Calculated properties

crystal & space group & method & result & measured \\
\hline
SrRh₆As₄ & P6̄m2, hexagonal & r2SCAN & resistivity at 300 K (a) 53 μΩ cm; resistivity at 300 K (c) 57 μΩ cm & - \\
HfGeSe & P4/nmm, tetragonal & r2SCAN & resistivity at 300 K (a) 14 μΩ cm; resistivity at 300 K (c) 110 μΩ cm & - \\
Co₂FeAl & P4/mmm, tetragonal & PBEsol & resistivity at 300 K (a) 9.5 μΩ cm; resistivity at 300 K (c) 8.3 μΩ cm & - \\
ThCu₂Si₂ & I4/mmm, tetragonal & r2SCAN & resistivity at 300 K (a) 22 μΩ cm; resistivity at 300 K (c) 33 μΩ cm & - \\
NiAs-type NiPo & - & r2SCAN & resistivity at 300 K (a) 15 μΩ cm; resistivity at 300 K (c) 13 μΩ cm & - \\
ScAg₃ & Pmmn, orthorhombic & r2SCAN & resistivity at 300 K (a) 12 μΩ cm; resistivity at 300 K (b) 9.8 μΩ cm; resistivity at 300 K (c) 18 μΩ cm & - \\
Mo5Si3 & P63/mcm & r2SCAN & resistivity at 300 K (a) 92 μΩ cm; resistivity at 300 K (c) 49 μΩ cm & Mo5Si3 (I4/mcm): resistivity 45.9 μΩ cm (298 K); Mo5Si3 (tetragonal T1, I4/mcm): resistivity 45.9 μΩ cm \\
Sc₃P₂ & Pnma, orthorhombic & r2SCAN & resistivity at 300 K (a) 120 μΩ cm; resistivity at 300 K (b) 34 μΩ cm; resistivity at 300 K (c) 130 μΩ cm & - \\
Ni2HfSb & P63/mmc & r2SCAN & resistivity at 300 K (a) 37 μΩ cm; resistivity at 300 K (c) 120 μΩ cm & - \\
Y₂ZrN₃ & P3̄m1, trigonal & r2SCAN & resistivity at 300 K (a) 19 μΩ cm; resistivity at 300 K (c) 34 μΩ cm & - \\
HoNi4B & P6/mmm & r2SCAN & resistivity at 300 K (a) 29 μΩ cm; resistivity at 300 K (c) 10 μΩ cm & - \\
YScZn2Sn2 & P63/mmc & PBEsol+SOC & resistivity at 300 K (a) 17 μΩ cm; resistivity at 300 K (c) 31 μΩ cm & - \\